DFT results

When Bi$_{2}$Sb$_{2}$Br$_{3}$Cl (space group Pm) is calculated with r²SCAN+D4, the highest Bi-209 NQR transition frequency is 261.7 MHz.